Sr$_3$Ce$_3$NpN$_8$ (R$\bar{3}$m)
functional: r2SCAN shifted to the HSE06 gap
ordinary-ray index of refraction at a wavelength of 589 nm: 2.88
index of refraction along c at a wavelength of 589 nm: 2.47

K$_2$Cu$_3$CdF$_{12}$ (R$\bar{3}$m)
functional: r²SCAN
density of electronic states at ε$_F$: 0.22 per eV per atom

Ge$_2$BrF$_4$ (C2)
functional: HSE
calculated bandgap energy: 4.46 eV

Sc$_3$Ni$_4$Ge$_2$Si$_2$ (Immm)
functional: r²SCAN
absorptive part of the interband relative permittivity at 0.5 eV: 28
absorptive part of the interband relative permittivity at 0.75 eV: 22
absorptive part of the interband relative permittivity at 1 eV: 25
absorptive part of the interband relative permittivity at 1.25 eV: 27
absorptive part of the interband relative permittivity at 1.5 eV: 26
absorptive part of the interband relative permittivity at 2 eV: 21